Simulation summary

compound  space group  system  functional  result
cubic SnBi₁₂O₂₀  I23, no. 197  Ni incorporated on the Bi sublattice  r2SCAN, against HSE06's band edges  defect donor level below the conduction band edge 2.82 eV; acceptor CTL w.r.t. VBM 1.08 eV; deepest defect energy level (above the VBM or below the CBM, whichever is closer) 1.08 eV
monoclinic Hf₃Sr₂O₈  C2/m, no. 12  interstitial As atom  r2SCAN, against HSE06's band edges  defect donor level below the conduction band edge 2.31 eV; acceptor CTL w.r.t. VBM 3.64 eV; deepest defect energy level (above the VBM or below the CBM, whichever is closer) 2.85 eV
tetragonal CdMgGe₂As₄  I4̄, no. 82  interstitial Ni atom  r2SCAN+rVV10, against HSE06's band edges  defect donor level below the conduction band edge 0.87 eV; deepest defect energy level (above the VBM or below the CBM, whichever is closer) 0.24 eV
rhombohedral BiAlO3  R3c  interstitial Al  r2SCAN, against HSE06's band edges  defect donor level below the conduction band edge 0.26 eV; acceptor CTL w.r.t. VBM 3.88 eV; deepest defect energy level (above the VBM or below the CBM, whichever is closer) 0.79 eV